Crystal & Space group & System & Theory & Remark & Result \\
\hline
Na₂CrO₄ (sodium chromate) & Cmcm, orthorhombic & electrons in the conduction band & r2SCAN+SOC & - & highest power factor over relaxation time (300 K) 13 ×10¹⁰ W/(m K² s); highest power factor over relaxation time (600 K) 19 ×10¹⁰ W/(m K² s); highest power factor over relaxation time (900 K) 18 ×10¹⁰ W/(m K² s) \\
BaIn2Te4 & Cccm & electrons & HSE06+SOC & - & Seebeck coefficient at 900 K (doping 1e+18 per cm³) -524 μV/K; Seebeck coefficient at 900 K (doping 1e+19 per cm³) -332 μV/K; Seebeck coefficient at 900 K (doping 1e+20 per cm³) -177 μV/K; Seebeck coefficient at 900 K (doping 1e+21 per cm³) -73 μV/K \\
Tl2SrO4 & Pnma & at 300 K & r2SCAN meta-GGA & - & lattice thermal conductivity within one 100 nm grain (a) 1.6 W/(m K); lattice thermal conductivity within one 100 nm grain (b) 3.2 W/(m K); lattice thermal conductivity within one 100 nm grain (c) 1.6 W/(m K) \\
Sn₂SrAs₂ & R-3m, rhombohedral & - & HSE06+SOC & - & undoped carriers of each sign (300 K) 2.8e+18 per cm³; undoped carriers of each sign (600 K) 1.7e+19 per cm³; undoped carriers of each sign (900 K) 4.2e+19 per cm³ \\
PbZnBa & P6₃/mmc, hexagonal & - & r2SCAN+SOC & The undoped crystal's own electrons and holes change the coefficient by 10 μV/K or more up to 10²⁰ per cm³ at 300 K, up to 10²⁰ at 600 K and up to 10²¹ at 900 K, and the second set's often at heavier doping and lower temperature too. Those values, of which some even have their sign reversed, hang on the overlap, and on giving electrons and holes the same relaxation time. r2SCAN can close a real gap. HSE06 gives these bands no gap & undoped Seebeck coefficient (300 K) -30 μV/K; undoped Seebeck coefficient (600 K) -47 μV/K; undoped Seebeck coefficient (900 K) -53 μV/K \\
ThSe2 & Pnma & electrons & HSE06+SOC & - & Seebeck coefficient at 300 K (doping 1e+18 per cm³) -440 μV/K; Seebeck coefficient at 300 K (doping 1e+19 per cm³) -246 μV/K; Seebeck coefficient at 300 K (doping 1e+20 per cm³) -80 μV/K \\
rock-salt yttrium phosphide & - & electrons in the conduction band & HSE06+SOC & - & Seebeck coefficient at 600 K (doping 1e+18 per cm³) -16 μV/K; Seebeck coefficient at 600 K (doping 1e+19 per cm³) -17 μV/K; Seebeck coefficient at 600 K (doping 1e+20 per cm³) -26 μV/K; Seebeck coefficient at 600 K (doping 1e+21 per cm³) -34 μV/K \\
SnBeAsP & I2₁2₁2₁, orthorhombic & - & r2SCAN meta-GGA & - & static dielectric constant 12.5 \\